Simulation summary

Q: What does r2SCAN+rVV10 with HSE06 band edges give for B vacancy in K3BAs2 in C2/c?
A: The zero-phonon line for electron capture in charge state 0 is 0.43 eV, the reorganization energy for electron capture by the q = 0 defect is 0.40 eV, the mean phonon energy of the q → q − 1 electron-capture transition with q = 0 is 22 meV, the lower bound on the electron–phonon coupling strength (Huang–Rhys S) for electron capture at defect charge 0 is 18.0 and the classical nonradiative multiphonon (NMP) barrier for electron capture in charge state 0 is 0.00 eV.

Task: estimate the r2SCAN with HSE06 band edges result for a Sc vacancy defect in monoclinic ordered Sc0.25Ga0.75N in Cm (remark: further charges may be stable).
Answer: no-phonon line energy for hole trapping by the defect in charge state -1 1.83 eV, Franck–Condon relaxation energy on hole trapping by the -1 charge state 0.30 eV, average vibrational quantum for hole capture by a center of charge -1 53 meV, lower bound on the Huang–Rhys factor S for hole capture in charge state -1 5.7, classical barrier ΔEb for non-radiative hole capture in the -1 charge state 1.92 eV and luminescence peak if a centre of charge -1 captures a hole radiatively 1.53 eV

Task: estimate the r2SCAN with HSE06 band edges result for a Se vacancy defect in monoclinic FeSbSe in P21/c.
Answer: no-phonon line energy for hole trapping by the defect in charge state 0 0.67 eV, Franck–Condon relaxation energy on hole trapping by the 0 charge state 0.10 eV, average vibrational quantum for hole capture by a center of charge 0 19 meV, lower bound on the Huang–Rhys factor S for hole capture in charge state 0 5.5, classical barrier ΔEb for non-radiative hole capture in the 0 charge state 0.79 eV and luminescence peak if a centre of charge 0 captures a hole radiatively 0.57 eV

Task: estimate the r2SCAN+rVV10 with HSE06 band edges result for a Ge-on-Se antisite defect in cubic Sc2GeSe4 in Fd-3m.
Answer: no-phonon line energy for hole trapping by the defect in charge state -2 0.66 eV, Franck–Condon relaxation energy on hole trapping by the -2 charge state 0.12 eV, average vibrational quantum for hole capture by a center of charge -2 24 meV, lower bound on the Huang–Rhys factor S for hole capture in charge state -2 5.2, classical barrier ΔEb for non-radiative hole capture in the -2 charge state 0.57 eV and luminescence peak if a centre of charge -2 captures a hole radiatively 0.53 eV